Simulation summary

Q: What does r²SCAN on r²SCAN+rVV10 geometries give for a surface Ru atom (bonded to 2 H and 9 Ru; level with the adsorbate-free surface's top heavy atom; one of 2 alike) beside reacted NH2 (turned into NH3 (with H from the slab, on Ru)) on Ru(0001) with 1 ML of H in fcc sites (adsorbed at a surface density of 0.99 × 10¹⁴ per cm²) (remark: other products may be lower)?
A: The atoms-in-molecules (AIM) charge on Ru in the ground state is 0.11 e and the q_Bader(Ru) with the core hole (hole charge included) is -0.20 e.